First-principles data

## O_i at the asymmetric 86° GB (8 -9 1 5)/(4 -3 -1 -15), hcp Ru, site ranked 105 of 143 from the most stable by a learned potential, 0.97 solute atoms per nm²
r2SCAN meta-GGA results
remark: not checked against measurements
segregation energy from its most stable site in bulk Ru (negative if bound): -0.96 eV